Calculated properties

When the gas-phase dissociative ionization e⁻ + SiH3(vinyl) → SiH3 + C2H3⁺ + 2 e⁻ is calculated with PBE0-D3(BJ)//ωB97X-D3(BJ) (remark: not checked against measurements), the thermochemical threshold energy at 0 K is 12.64 eV.